Calculated properties

compound; symmetry; theory; DOS near EF (about ±0.2 eV) [states/eV per atom]
La4IrIn3; Pmm2, #25; HSE12s; 0.771